Computed values

r2SCAN+rVV10 run on Hf-substituted wurtzite ZnO (cation-site fraction 4.17%) with compensating cation vacancies (cation-site fraction 4.17%), stress-free, one quasi-random Zn44Hf2O48 cell finished: density ρ = 5.909 g cm⁻³, effective IR-active phonon frequency for E ⊥ c = 387 cm-1, effective polar phonon frequency for E ∥ c = 343 cm-1
r²SCAN run on a-Ga₂O₃, Ga atom (bonded to 4 O; 2.85 Å from the defect) at an O vacancy holding two H (charge 0; as two H on metals; the missing O was bonded to 4 Ga; nearest metals Ga at 1.8 Å, Ga at 2.1 Å, Ga at 2.2 Å, Ga at 2.3 Å and Ga at 3.2 Å) (remark: not checked against measurements; a learned potential made the glass; with the core hole its sign may differ) finished: initial-state ΔBE(Ga 1s) vs. the Ga mean in the defect-free film = -0.47 eV, defect-induced initial-state shift in the Ga 1s binding energy of the same atom = -0.18 eV
RPBE + dilute-defect thermodynamics with r2SCAN vibrations run on Al1 Rh1 in Pm3̄m, Al self-interstitial, Al-Rh dumbbell on Rh's site, oriented about ⟨1-10⟩ (remark: not checked against measurements) finished: base-10 logarithm of the equilibrium number of defects per lattice site at 400 °C in the stoichiometric compound = -48.6, log10 of the equilibrium defect concentration per lattice site at 400 °C with 0.2 at.% excess Al = -43.9, log10 of the equilibrium defect concentration per lattice site at 400 °C with 0.2 at.% excess Rh = -53.3
r2SCAN+rVV10 run on amorphous SiO₂ surface model (OH coverage = 4.1 nm⁻²), band of the torsion of OH bonded to Si (one mode per cell) at the reacting site before the step O-H* + SiMe2(NMe2)2 → O-SiMe(NMe2)2* + CH4, 1.5 nm² cell (remark: not checked against measurements; one small patch, and a learned potential made the glass; less sure, as it couples to atoms that were held) finished: out-of-plane IR intensity per cell = 22 km/mol
scalar-relativistic PBE0 run on pair of neutral Al and In atoms in vacuum, lowest electronic state found, relative to the separate atoms (remark: not checked against measurements) finished: potential energy of interaction with the atoms 1.8 Å apart = 3.788 eV, potential energy of interaction with the atoms 2 Å apart = 0.888 eV, potential energy of interaction with the atoms 2.2 Å apart = -0.526 eV, potential energy of interaction with the atoms 2.4 Å apart = -1.122 eV
r²SCAN run on cubic SrTiO₃ in Pm3̄m, N interstitial (remark: the spin is unsure; a lower state may be missing; this charge state isn't settled) finished: local magnetic moment on the N atom in charge state +2, within its PAW sphere = 0.43 Bohr magnetons, local magnetic moment on the N atom in charge state 0, within its PAW sphere = 0.49 Bohr magnetons
HSE06 run on diamond cubic Si in Fd-3m, Zn on Si's site next to a vacancy of Si, net spin 1 μB at charge -1 and 2 μB at charge -2, in a metastable form at charge -2 (remark: it has rearranged away from the named sites; the spin is unsure; such energies were too low in their lab check) finished: vertical PL energy, conduction band electron captured by the defect at q = -1 = 0.13 eV, vertical photoionisation energy for electron release from charge state -2 = 0.21 eV, vertical emission energy for recombination of a valence band hole with the defect in charge state -2 = 0.93 eV, E_opt (vertical), hole photoionization to the valence band from charge -1 = 1.00 eV
RPBE//r2SCAN+rVV10 run on Al(111) with 0.9×10¹⁴ cm⁻² Br adsorbed on the terrace, etch step *Al + *Br → AlBr(g) (the Al is an adatom, and takes Br from the terrace), 1.10 nm² cell (remark: not checked against measurements) finished: ΔEr for forming the separated products = 0.48 eV, ΔE_rxn before desorption of the products = -0.28 eV, energy to desorb the gaseous product = 0.76 eV, reaction energy with the product kept adsorbed in its lowest-energy geometry found = -0.67 eV, desorption energy of the gaseous product relative to its most stable adsorbed state found = 1.16 eV